Formula  Symmetry  Case  Functional  Remark  Result
CF3C(O)CC(O)CF2O adsorbed on Cu(111)  -  -  rev-vdW-DF2  this method missed its lab check  E_form using H2O, CH4, HF and H2 gases as references 10.21 eV
amorphous HfO2 with 6.7 OH per nm²  -  reaction O-H* + SiMe3(NMe2) → O-SiMe3* + HNMe2 (SiMe3(NMe2) = (dimethylamino)trimethylsilane), 1.19 nm² cell, gas at 10 Pa  transition-state theory on r2SCAN+rVV10  this method missed its lab check on sticking probabilities; one patch of a glass that a learned potential made; other bonds change too  lg(r_net / s⁻¹) per site, competing pathways excluded, T = 150 °C 0.0; lg(r_net / s⁻¹) per site, competing pathways excluded, T = 250 °C -0.6; lg(r_net / s⁻¹) per site, competing pathways excluded, T = 350 °C -1.1; lg(r_net / s⁻¹) per site, competing pathways excluded, T = 450 °C -1.4
rutile SnO2 (101)[010] symmetric tilt grain boundary  -  -  RPA  not checked against measurements; a coarse k-mesh  σ_GB (grain boundary energy) 0.132 J/m²
clean (0001) surface of ruthenium  -  reaction C5H7O2* + H2 → Hacac + H* at a full inhibitor layer of acetylacetone (enol) (bound by Hacac → C5H7O2* + ½ H2; 2.5 per nm²), 1.57 nm² periodic slab, gas held at 10 Pa  transition-state theory on rev-vdW-DF2//r2SCAN+rVV10  r2SCAN+rVV10 missed its lab check on layers' densities and losses; the adsorbed molecule has a nearly broken bond; with estimated vibrations  log10 of the rate constant from the adsorbed state in s⁻¹ at 250 °C 9.8
Al substituting for Co at the coincidence interface of Si-terminated CoSi2(111) with β-Si3N4(0001)  -  on the highest-compression Co site, 1 solute per 0.49 nm², 4:1 surface-cell ratio, 0° in-plane rotation, Si3N4 under -1.2% and -1.2% strain  r²SCAN  not checked against measurements; an idealized interface, with no sites tried inside the Si3N4  E_seg vs. substitutional solute in bulk CoSi2 (E_seg < 0: segregation favored) 0.13 eV
bare Pt(111)  -  HfCl4 adsorbed on a full inhibitor layer of aniline (bound by aniline → aniline*; 1.8 per nm²), less one molecule per cell,, 1.67 nm² cell  optB88-vdW//r2SCAN+rVV10  not checked against measurements  energy of molecular adsorption, with negative values meaning bound -2.36 eV
gaseous VCl⁺  -  cation of: vanadium monochloride  ωB97M-V//ωB97X-D3(BJ)  -  multiplicity of the most stable spin state 4
a-SiO2 with 1.4 free OH/nm²  -  one impact of a neutral 50 eV Ar atom, incident at 30° from the normal, on a line that passes 1.84 Å from O 1.0 Å below the top and 1.53 Å from O 2.8 Å below the top, slab at 0 K  r2SCAN molecular dynamics  not checked against measurements; the slab is thin for this impact; one trajectory, not a mean; a learned potential made the glass  kinetic energy of the transmitted Ar 9.50 eV; share of its energy that the transmitted Ar keeps 19.0 %; exit angle of the transmitted Ar (from the normal) 44 degrees; scattering angle of the transmitted Ar (from its incident direction) 71 degrees
amorphous Al2O3 with 7.2×10¹⁴ OH/cm²  -  reaction Mo(CO)6 → Mo(CO)5* + CO at a full inhibitor layer of 1,2,4-triazole (bound by triazole + OH* → C2H2N3* + H2O; 2.7 per nm²), less one molecule per cell,, 1.11 nm² periodic slab, gas held at 10 Pa  transition-state theory on ωB97M-V//r2SCAN+rVV10  not checked against measurements; one patch of a glass that a learned potential made; the slab has a lower form; with estimated vibrations  activation energy for reaction out of the adsorbed state from the Arrhenius equation at 250 °C 1.31 eV; log10 of the rate constant from the adsorbed state in s⁻¹ at 250 °C -0.3; log10 of the backward rate constant (s⁻¹) at 250 °C 5.7; log10 of the reaction probability per impingement at T = 250 °C -11.2
cubic SiC (3C, F-43m) doped with 4.5×10²⁰ cm⁻³ In (0.926% of the Si sites)  -  periodically repeated neutral dopants, lattice constants fixed at the undoped r2SCAN values, no SOC  LAK on r2SCAN geometries  not checked against measurements; its carriers are neither clearly free nor bound; the valence band edge is ill-defined  theoretical average position of the spin-minority impurity-derived gap band with respect to the valence band top 0.11 eV; theoretical lower edge of the minority-spin impurity band in the gap relative to the VBM 0.08 eV; theoretical in-gap IB maximum, E_max − E_v (minority spin) 0.17 eV; occupied fraction of the minority-spin impurity band in the gap 59 %; In contribution to the minority-spin impurity band in the band gap 11 %; percentage of the dopant-induced minority-spin band in the gap residing on the atoms next to indium 25 %
hydrogenated amorphous silicon carbide (SiC:H) with 42% H (modelled as Si40C44H60)  -  reaction Si-Si + H2O → Si-OH + H-Si of one molecule with one Si-Si bond, at one 2.4 Å bond picked as typical, with the attacked Si bonded to 1 H, 1 C and 2 Si, and the leaving Si to 3 C and 1 Si at angles of 89°, 111° and 119° to the bond  r2SCAN on r2SCAN+rVV10 geometries  barely checked against measurements; the glass is a bond-switching model; probably about 0.2 eV too low, to judge by coupled cluster on molecules  barrier height ΔE‡ relative to the infinitely separated molecule and glass 2.93 eV; transition-state energy above the molecule's lowest state beside the bond 3.22 eV
HMe-amd adsorbed on Ni/Si-terminated NiSi(111)  -  HMe-amd: N,N'-dimethylacetamidine  detailed balance with unit sticking on r2SCAN+rVV10//rev-vdW-DF2  the same calculation in rev-vdW-DF2 missed its lab check on binding energies  desorption rate constant at 200 °C, log10(k/s⁻¹) -9.4; desorption rate constant at 300 °C, log10(k/s⁻¹) -4.3; desorption rate constant at 400 °C, log10(k/s⁻¹) -0.7
6.25 cat.% Gd + 6.25 cat.% Ga co-doped tetragonal Hf0.5Zr0.5O2 (P42/nmc) with compensating O vacancies on 3.12% of O sites  -  stress-free, Hf14Zr14Gd2Ga2O62 SQS supercell, one configuration  PBEsol  not checked against measurements  ε_∞ (mean) 5.24
gaseous RhOCl2  -  name: dichlorooxorhodium  ωB97X-D3(BJ)  -  R_Rh–O 1.620 Å; rhodium–chlorine distance (centre to ligand) 2.182 Å; Cl–Rh–Cl angle 113 deg; angle between the Rh–Cl and Rh–O bonds 124 deg
the gas-phase reaction Ti(OMe)4 + H2 → TiH(OMe)3 + MeOH  -  -  PBE0-D3(BJ)  not checked against measurements; the saddle lies below the separated products  apparent enthalpy barrier of the single step at 298 K, relative to infinitely separated reactants 128.3 kJ mol⁻¹; entropic term ΔS‡ of the one-step barrier at 298 K and 1 bar, measured from separated reactants -130 J/(mol K)
the aqueous cleavage of the Si-O bond of Si(OH)2F-OSi(OH)3 (a cluster model of SiO2) by OH⁻  -  2 further explicit waters, etchant at 1 mol/L, associative path  B3LYP-D4/C-PCM  this method missed its lab check  Gibbs free energy increase at 25 °C between the two points that define the ωB97M-V barrier 36.1 kJ mol⁻¹
antipolar orthorhombic (Pbca) HfO2 doped with 25 cat.% Ge  -  stress-free, Hf24Ge8O64 SQS supercell, one configuration  r2SCAN+rVV10  not checked against measurements  min(a_pc, b_pc, c_pc) 4.991 Å; intermediate pseudocubic lattice parameter 5.031 Å; longest pseudocubic lattice parameter 5.111 Å
barium palladium germanide BaPdGe3  I4mm, No. 107  r2SCAN lattice parameters and atomic positions  r2SCAN + SOC  -  (ρ₀λ)_a, constant mean free path 14.4 ×10⁻¹⁶ Ω m²; ρλ along the c axis at constant λ 22.3 ×10⁻¹⁶ Ω m²; ρλ product (constant mean free path, from the direction-averaged conductivity) 16.3 ×10⁻¹⁶ Ω m²
self-trapped holes (a peroxide at charge +2) in amorphous In-Ga oxide (In:Ga = 1:5)  -  on atoms within a few Å of an O site at the top of the valence band, originally bonded to Ga at 1.77 Å, Ga at 1.81 Å, Fermi level at the conduction band minimum, against the perfect film  HSE06 (relaxed in HSE06)  a learned potential made the glass; not checked against measurements, and a related check on crystals missed; one site in one model  E_form, charge state +2 3.99 eV; E_form, charge state +1 2.21 eV
MoOBr3* → MoOBr2* + Br* on Mo(110) precovered with 8.9 C/nm²  -  cell cross-section 1.12 nm^2  harmonic transition-state theory on RPBE//rev-vdW-DF2  the surface itself rearranges; the layer rearranges into a higher form than its reference, and a lower one may exist; an adsorbed state may be short-lived; the layer rearranges into a lower form than its reference; the layer has a lower arrangement that the search missed; may include a further rebuilding of the surface  log10 of the reverse reaction rate per site in s⁻¹ at unit coverages and 300 °C -1.4
SiHCH3* on Si-terminated TiSi2(021) (C49 phase, cell with a < c < b)  -  -  rev-vdW-DF2  this method missed its lab check  formation energy w.r.t. CH4(g) + SiH4(g) + H2(g) -0.47 eV
zinc-blende SiGe  F-43m  interstitial H, an ordered alloy, charge 0, spin 1/2, about C3v symmetry, nucleus: Si with 4 Ge at 2.40 to 2.41 Å, 6.11 Å from the atom with the most spin, mean of 3 alike  r2SCAN on HSE06 geometries  this charge is never the stable one; probably depends on the cell's size; sensitive to the k-mesh; the isotropic part lacks core polarization  Si-29 contact hyperfine constant -3.04 MHz; axial component b of the ²⁹Si hyperfine tensor (A∥ = a + 2b) -1.28 MHz
surface reaction CH2NH(a) → CH2(a) + NH(a) over Ni-terminated Ni2Si(100) (δ phase, axes b < a < c)  -  -  rev-vdW-DF2  this method missed its lab check  forward barrier E_a,fwd, referenced to the adsorbed reactant 1.42 eV; TS energy vs. gas-phase reactant -0.13 eV
ordered Hf0.5Zr0.5O2  Pc, No. 7  Co on the Hf site (Co_Hf), spin magnetic moments of 4 and 3 μB in charge states -1 and -2, respectively  r²SCAN  such energies were too low in their lab check  vertical transition energy for radiative electron capture, initial charge state -1 1.83 eV; vertical optical transition energy for electron ionization at q = -2 3.69 eV